Task: estimate the r2SCAN+rVV10 with HSE06 band edges result for monolayer Sb2Te3 on TaSe2 (remark: this method failed a lab check: a barrier's change between two contacts, against spectra).
Answer: Schottky barrier Φn 0.552 eV and Schottky barrier Φp 0.182 eV

Q: What does r2SCAN+rVV10 give for the cubic Rb2S(111)/trigonal Pr2O2Se(0001) interface?
A: The W_sep is 0.26 J/m^2, the minimum distance across the interface d_min is 2.90 Å and the interface dipole is -1.33 eV.

Task: estimate the r2SCAN meta-GGA result for a ZrSi/amorphous ZrO2 gate stack (remark: a learned potential made the glass).
Answer: work function of the metal surface exposed by separating the interface 3.456 eV and work of separation with slabs frozen at the interface geometry 2.576 J/m^2

Q: What does r2SCAN+rVV10 give for Cr(110) on SrMoO4(001) (scheelite structure) (remark: this method failed a lab check: a work of adhesion's change between two substrates)?
A: The W_sep is 1.50 J/m^2, the adhesion work (no more than twice the surface energy of the metal) is 1.50 J/m^2 and the Young's contact angle is 121 degrees.

Q: What does r2SCAN meta-GGA give for Co in place of Ni at the interface of NiSi(010) on Si(001) (1.69×10¹⁴ per cm²) (remark: an idealized interface; this method failed its lab check)?
A: The barrier height for electrons (ΦB,n) is 0.52 eV and the hole barrier height is 0.26 eV.

Task: estimate the r2SCAN+rVV10 with HSE06 band edges result for orthorhombic PtGeSe(010) deposited on tetragonal BiOBr(001).
Answer: band offset VBM(PtGeSe) − VBM(BiOBr) 2.11 eV

Task: estimate the r2SCAN+rVV10 result for Mo0.25W0.75S2 on WSTe.
Answer: interlayer binding energy per unit area 18.26 meV/Å^2, vertical distance between the layers 3.676 Å and interface dipole 0.105 eV

Task: estimate the r2SCAN+rVV10 result for the cubic NdS(100)/monoclinic TiS3(001) interface (remark: this method failed a lab check: work of separation).
Answer: W_sep 1.37 J/m^2

Task: estimate the r2SCAN+rVV10 with HSE06 band edges result for tetragonal AgInS2(110) deposited on cubic CuBr(110) (remark: not checked against measurements).
Answer: band offset VBM(AgInS2) − VBM(CuBr) -0.50 eV and band offset CBM(AgInS2) − CBM(CuBr) -1.24 eV

Task: estimate the r2SCAN+rVV10 result for the HfO2(210) (Pca21)/cubic Al(111) interface (remark: this method missed its lab check).
Answer: film's out-of-plane static permittivity 19.7

Q: What does r2SCAN meta-GGA give for Ca on CdTe(001)?
A: The interface energy E_int is -3.44 J/m^2.

Q: What does r2SCAN+rVV10 with HSE06 band edges give for orthorhombic Zn2PN3(100) deposited on trigonal AlPO4(10-10)?
A: The band offset VBM(Zn2PN3) − VBM(AlPO4) is 3.12 eV and the band offset CBM(Zn2PN3) − CBM(AlPO4) is -0.51 eV.

Q: What does r2SCAN meta-GGA give for a Pd2As contact on Si(111)?
A: The interface energy E_int is -0.46 J/m^2.

Task: estimate the r2SCAN+rVV10 result for the orthorhombic TlI(001)/cubic AlP(110) interface.
Answer: W_sep 0.61 J/m^2, minimum distance across the interface d_min 2.66 Å and interface dipole -0.97 eV

Task: estimate the r2SCAN+rVV10 with HSE06 band edges result for monolayer BiOI on Ti(0001) (remark: this method failed a lab check: a barrier's change between two contacts, against spectra).
Answer: Schottky barrier Φp 2.68 eV

Q: What does r2SCAN+rVV10 with HSE06 band edges give for hexagonal BaNiO3(10-10) covered by rhombohedral Sb(0001) (remark: this method failed a lab check: a barrier's change between two metals on one substrate)?
A: The Schottky barrier Φn is 1.21 eV and the Schottky barrier Φp is 1.99 eV.

Q: What does r2SCAN+rVV10 give for the hexagonal CdS(11-20)/tetragonal AlGaAs2(100) [zincblende (110)] interface?
A: The W_sep is 0.79 J/m^2, the minimum distance across the interface d_min is 2.24 Å and the interface dipole is -0.07 eV.

Q: What does r2SCAN with HSE06 band edges give for a TiSi contact on Si(110), with Cl segregated at the interface (remark: this method failed its lab check)?
A: The Schottky barrier Φn is 0.24 eV and the Schottky barrier Φp is 0.88 eV.

Task: estimate the r2SCAN+rVV10 result for the tetragonal SrHCl(001)/cubic InSb(100) interface.
Answer: W_sep 0.20 J/m^2, minimum distance across the interface d_min 2.98 Å and interface dipole -0.06 eV

Q: What does r2SCAN+rVV10 give for the cubic AuZn(110)/cubic AlP(110) interface (remark: this method failed a lab check: work of separation)?
A: The W_sep is 1.52 J/m^2.

Q: What does r2SCAN+rVV10 with HSE06 band edges give for trigonal SnSe2(0001) deposited on rhombohedral MoS2(0001)?
A: The band offset VBM(SnSe2) − VBM(MoS2) is -0.60 eV and the band offset CBM(SnSe2) − CBM(MoS2) is -0.75 eV.

Q: What does r2SCAN+rVV10 with HSE06 band edges give for Fdd2 PtF4(010) on P63/mmc Sc2O2S(0001)?
A: The band offset VBM(PtF4) − VBM(Sc2O2S) is -1.95 eV and the band offset CBM(PtF4) − CBM(Sc2O2S) is -1.89 eV.

Q: What does r2SCAN+rVV10 with HSE06 band edges give for rhombohedral Ba3As2O8(0001) deposited on trigonal SnSe2(0001)?
A: The band offset VBM(Ba3As2O8) − VBM(SnSe2) is 0.02 eV and the band offset CBM(Ba3As2O8) − CBM(SnSe2) is 5.02 eV.

Q: What does r2SCAN meta-GGA give for B_Si at the ZrSi2(010)/Si(001) interface (sheet concentration of 1.69×10¹⁴ atoms/cm²) (remark: the contact is strongly strained; a lone dopant may differ; an idealized interface; this method failed its lab check)?
A: The ΔE vs. main interface site (Si site, Si interior) is 0.66 eV, the energy at the substitutional site in the seventh Si atomic layer relative to the main interface site is 0.52 eV, the site energy when replacing a host atom in the third silicon atomic layer, with the main interface site taken as zero is 0.20 eV, the solute energy relative to the main interface site (Si site, second atomic layer on the Si side) is 0.00 eV, the relative energy when substituting for Si in the first Si atomic layer (main interface site = 0) is 0.06 eV and the energy difference (Si site in the 3rd atomic plane of ZrSi2 minus main interface site) is 0.66 eV.